DFT results

We ran G0W0@HSE06 with spin-orbit coupling on SnSe (R-3m) (start: HSE06) and found that its energy margin of the topological classification (G0W0) is 0.17 eV and its E_inv (G0W0, negative for inverted bands) is 0.17 eV.
When Co3Ge4Si3 (Im-3m) (start: HSE06) is calculated with G0W0@HSE06 with spin-orbit coupling, the energy margin of the topological classification (G0W0) is 0.41 eV and the E_inv (G0W0, negative for inverted bands) is 0.41 eV.
We ran G0W0@HSE06 with spin-orbit coupling on Y2Te3 (P42/mmc) (start: HSE06) and found that its energy margin of the topological classification (G0W0) is 0.22 eV and its E_inv (G0W0, negative for inverted bands) is 0.22 eV.